Calculated properties

DFT-r2SCAN run on hexagonal Ni6Ge2As (P-62m, hexagonal) finished: interband imaginary permittivity ε″ at 0.5 eV = 24, interband imaginary permittivity ε″ at 0.75 eV = 26, interband imaginary permittivity ε″ at 1 eV = 34, interband imaginary permittivity ε″ at 1.25 eV = 40, interband imaginary permittivity ε″ at 1.5 eV = 38, interband imaginary permittivity ε″ at 2 eV = 22
DFT-HSE06 run on trigonal Cs3K2PuF9 (P-3m1, trigonal) finished: theoretical direct gap E_g^dir = 3.98 eV
DFT-r2SCAN run on monoclinic AuIn8Bi2 (C2/m, monoclinic) finished: EFG tensor eigenvalue V_zz for Bi = 22.2 ×10²¹ V/m², electric field gradient asymmetry η at the bismuth nucleus = 0.33, Bi quadrupolar coupling magnitude = 226 MHz, highest zero-field quadrupole resonance frequency of the Bi nuclei = 37.4 MHz
DFT-r2SCAN run on orthorhombic Ti3PdN (Cmcm, orthorhombic) finished: plasma frequency = 2.98 eV, Fermi velocity v_F (rms) = 2.58 ×10⁵ m/s, electrical resistivity times electron MFP = 15.4 ×10⁻¹⁶ Ω m², lowest free-carrier plasma energy = 2.59 eV, largest principal plasma frequency = 3.43 eV, resistivity × MFP along the best axis = 13.1 ×10⁻¹⁶ Ω m²
DFT-r2SCAN run on tetragonal LaFe2Ga2C (P4/mmm, tetragonal) finished: (ρλ)_max (worst transport axis) = 36.1 ×10⁻¹⁶ Ω m²
r2SCAN+rVV10 run on BaYAlS4 (P21/m) (remark: elastically unstable) finished: C44 = 19.6 GPa, C55 = 32.3 GPa, C66 = -21.4 GPa, C15 = -20.1 GPa, C25 = -0.3 GPa, C35 = 2.1 GPa
DFT-r2SCAN run on Pd2AuSn2 (P3m1), 119Sn Mössbauer spectrum finished: site-averaged isomer shift δ_IS (CaSnO3 or SnO2 reference) = 1.98 mm/s
r2SCAN shifted to the HSE06 gap run on orthorhombic LiHf(CO3)(PO4) (Pmn21, orthorhombic) finished: optical absorption edge at 1 μm⁻¹ (direct transitions only) = 7.09 eV, theoretical onset energy in excess of the band gap E_g = 0.05 eV, optical absorption edge at 10 μm⁻¹ (direct transitions only) = 7.58 eV, direct-transition absorption coefficient α(589 nm) = 0.00 per μm, ideal solar cell efficiency for a 0.5 μm thick absorber with direct absorption only = 0.0 %
DFT-r2SCAN run on orthorhombic Rh3Bi2As (Cmc21, orthorhombic) finished: (ρλ)_max (worst transport axis) = 32.4 ×10⁻¹⁶ Ω m²
DFT-r2SCAN run on orthorhombic Mg3CuZn2 (Cmmm, orthorhombic) finished: unscreened Drude plasma energy = 8.20 eV, minimum unscreened plasma energy over polarizations = 8.02 eV, position of the lowest plasmon resonance = 12.25 eV, −ε_1/ε_2 at 633 nm = 2.4, total solar absorptance of an opaque surface = 15 %, T_vis of a 10 nm film = 22 %
r2SCAN+U run on cubic LaCr3Ti4O12 (Im-3, cubic) finished: DOS at E_F = 0.15 per eV per atom
r2SCAN+U+rVV10 run on monoclinic Cs5FeO4 (P21/c, monoclinic) finished: number of 5p electrons per cesium atom in filled states = 5.9, occupied Cs 5p band center relative to the valence band maximum = -8.70 eV, number of 3d electrons per iron atom in filled states = 5.8, occupied Fe 3d band center relative to the valence band maximum = -4.56 eV, number of 2p electrons per oxygen atom in filled states = 5.3, occupied O 2p band center relative to the valence band maximum = -1.41 eV
DFT-r2SCAN run on tetragonal BaMgPtGe2 (I-4m2, tetragonal) finished: DOS(E_F) (with SOC) = 0.36 per eV per atom
DFT-r2SCAN run on hexagonal Zr4AuInN2 (P-6m2, hexagonal) finished: mean Bader basin volume V_Bader of Zr = 14.2 Å³, mean Bader basin volume V_Bader of Au = 26.5 Å³, mean Bader basin volume V_Bader of In = 27.6 Å³, mean Bader basin volume V_Bader of N = 12.6 Å³
DFT-r2SCAN run on monoclinic Zr2GeSi (P21/m, monoclinic) finished: E_form = -0.93 eV atom⁻¹
r2SCAN+U run on Cr3B7O13I (F-43c) finished: largest on-site spin moment (sphere-integrated) = 3.15 Bohr magnetons, mean spin-splitting energy over the uppermost 1 eV of the occupied bands = 0.000 eV, average spin splitting within 1 eV above the conduction band minimum = 0.00 eV, energy of the lowest competing magnetic order relative to the lowest altermagnetic order = 9.9 meV per magnetic atom